Calculated properties

Cs2S in Pnma, holes by r²SCAN + SOC → highest power factor over relaxation time (300 K) 13 ×10¹⁰ W/(m K² s), highest power factor over relaxation time (600 K) 19 ×10¹⁰ W/(m K² s), highest power factor over relaxation time (900 K) 19 ×10¹⁰ W/(m K² s)
BaBiBS₄ in C2/m, hole transport by r²SCAN + SOC → highest power factor over relaxation time (300 K) 6.1 ×10¹⁰ W/(m K² s), highest power factor over relaxation time (600 K) 12 ×10¹⁰ W/(m K² s), highest power factor over relaxation time (900 K) 15 ×10¹⁰ W/(m K² s)
CsCl-type TlI, hole transport by r²SCAN + SOC (remark: The undoped crystal's own electrons and holes change the coefficient by 10 μV/K or more up to 10¹⁸ per cm³ at 900 K, and the second set's often at heavier doping and lower temperature too. Those values hang on the gap, and on giving electrons and holes the same relaxation time. r2SCAN usually makes a gap too narrow. HSE06 gives these bands a gap of 1.26 eV) → highest power factor over relaxation time (300 K) 82 ×10¹⁰ W/(m K² s), highest power factor over relaxation time (600 K) 130 ×10¹⁰ W/(m K² s), highest power factor over relaxation time (900 K) 160 ×10¹⁰ W/(m K² s)
NdAgPb in P6₃mc, hole transport by r²SCAN + SOC (remark: The undoped crystal's own electrons and holes change the coefficient by 10 μV/K or more up to 10²⁰ per cm³ at 300 K, up to 10²⁰ at 600 K and up to 10²⁰ at 900 K, and the second set's often at heavier doping and lower temperature too. Those values, of which some even have their sign reversed, hang on the overlap, and on giving electrons and holes the same relaxation time. r2SCAN can close a real gap. In the DFT code and without spin-orbit coupling, HSE06 gives these bands no gap) → highest power factor over relaxation time (300 K) 0.75 ×10¹⁰ W/(m K² s), highest power factor over relaxation time (600 K) 3.8 ×10¹⁰ W/(m K² s), highest power factor over relaxation time (900 K) 6.9 ×10¹⁰ W/(m K² s)